{"formula": "monoclinic Ni₆Pt", "sg": "C2/m, #12", "xc": "DFT (r2SCAN)", "magnetic moment on the platinum atom [Bohr magnetons]": 0.31}
{"formula": "rhombohedral Ca₂YNi₉", "sg": "R3̄m, #166", "xc": "DFT (r2SCAN)", "magnetic moment on the calcium atom [Bohr magnetons]": -0.05, "magnetic moment on the yttrium atom [Bohr magnetons]": -0.07}
{"formula": "monoclinic RbYCoCl₆", "sg": "C2, #5", "xc": "r2SCAN+U+rVV10", "magnetic moment on the cobalt atom [Bohr magnetons]": 2.69}
{"formula": "triclinic Ag₃Ru(NH₃)₆(CN)₆·2H₂O", "sg": "P1̄, #2", "xc": "r2SCAN+rVV10", "magnetic moment on the ruthenium atom [Bohr magnetons]": 0.71}
{"formula": "tetragonal VNi₅Ga₄", "sg": "P4/mmm, #123", "xc": "DFT (r2SCAN)", "magnetic moment on the vanadium atom [Bohr magnetons]": 1.22}
{"formula": "Fe14CoAl", "sg": "Cmmm", "xc": "DFT (r2SCAN)", "magnetic moment on the cobalt atom [Bohr magnetons]": 1.95, "magnetic moment on the aluminum atom [Bohr magnetons]": -0.14}
{"formula": "La3YBi3", "sg": "P213", "xc": "r2SCAN+rVV10", "magnetic moment on the yttrium atom [Bohr magnetons]": 0.32, "magnetic moment on the bismuth atom [Bohr magnetons]": -0.03}
{"formula": "orthorhombic La₅Y₂Mg", "sg": "Fmm2, #42", "xc": "DFT (r2SCAN)", "magnetic moment on the yttrium atom [Bohr magnetons]": 0.09}